Computed values

compound & symmetry & case & method & ε⊥ (normal to the (0001) plane) [%] \\
\hline
Mg2NiGaO6 & R3 & (0001) in-plane biaxial strain of -1% & r2SCAN meta-GGA & 1.043 \\